DFT results

At the r²SCAN level, Zr9Pt11 (space group I4/m) shows a Fermi-level DOS projected onto Zr 4d orbitals (per eV per Zr atom) of 0.78 and a Fermi-level DOS projected onto Pt 5d orbitals (per eV per Pt atom) of 0.19.